{"formula": "LiNd₆O₄(BO₃)₃F₂", "sg": "C2/c, monoclinic", "xc": "r2SCAN", "formation energy from the elements [eV atom⁻¹]": -3.45}